Calculated properties

At the RPBE//r2SCAN+rVV10 level, the etch step (*O)SiF3 + HF(g) + NH3(g) → *OH + NH3(g) + SiF4(g) (HF breaking the last Si-O back bond, with NH3 as the proton's relay; once the site has reacted with 2 HF) on amorphous SiO2 with 4.1 OH per nm² (at a site where one Si atom starts bonded to F at 1.57, F at 1.57, F at 1.57, O at 1.59 Å, 1.45 nm² cell) (remark: not checked against measurements; one patch of a glass that a learned potential made; one site of one small amorphous model; the surface is metastable, as it has a lower form) shows an energy to desorb both gaseous products of -0.06 eV.
At the HSE06-D3(BJ)//r2SCAN+rVV10 level, the etch step *Ga + *NH2 + HF(g) + HF(g) → *Ga-F + HF(g) + NH3(g) (HF turning NH2 into NH3, with a second HF as the proton's relay) on GaN(0001) surface with 3/4 ML NH<sub>2</sub> and 1/4 ML NH<sub>3</sub> atop the surface Ga atoms (1.05 nm² cell) (remark: not checked against measurements; includes a rearrangement after desorption; the polar slab has an unscreened field) shows an energy to desorb both gaseous products of -0.70 eV.